crystal & symmetry & case & functional & remark & result \\
\hline
GaInPSb & R3m, no. 160 & - & MACE-MPA-0 (machine-learned potential) & - & volume 28.0 Å³/atom \\
HfO$_{4}$Sn & Cmmm, no. 65 & under biaxial strain of +2% in the (001) plane & DFT (PBEsol) & without LO-TO splitting & top optical phonon 727 cm-1 \\